According to HISS, a molecule of O2 occupying an interstice in an amorphous oxide of Ga and Zn in the atomic ratio 2:1 (averaged over sites neighbouring voids) (remark: a learned potential made the glass; not checked against measurements; it may sooner change its charge at most sites; a lower hop is often missed; one hop doesn't show how mobile it is) has a minimum activation energy for a single O2 diffusion jump in the 0 charge state of 1.61 eV.